{"compound": "dissociative electron ionisation of an isolated GeF3(OH) molecule into GeF2(OH)⁺, atomic fluorine and 2 outgoing electrons", "method": "PBE0-D3(BJ)//ωB97X-D3(BJ)", "remark": "not checked against measurements", "thermochemical threshold energy at 0 K [eV]": 14.41}
{"compound": "the gas-phase ion-pair formation e⁻ + Hf(NMe2)2 → Hf(NMe2)⁺ + NMe2⁻ + e⁻", "method": "B2GP-PLYP-D3(BJ)//ωB97X-D3(BJ)", "remark": "not checked against measurements", "thermochemical threshold energy at 0 K [eV]": 9.36}
{"compound": "gas-phase dissociative electron attachment e⁻ + PhNO2 → C6H4NO2 (SMILES O=[N+]([O-])c1[c]cccc1) + H⁻", "system": "parent molecule: nitrobenzene", "method": "r2SCAN-D4//ωB97X-D3(BJ)", "remark": "not checked against measurements", "thermochemical threshold energy at 0 K [eV]": 4.00}
{"compound": "the gas-phase dissociative ionization e⁻ + Ta(allyl)Cl4 → TaCl4 + allyl⁺ + 2 e⁻", "method": "ωB97M-V//ωB97X-D3(BJ)", "remark": "not checked against measurements", "thermochemical threshold energy at 0 K [eV]": 9.86}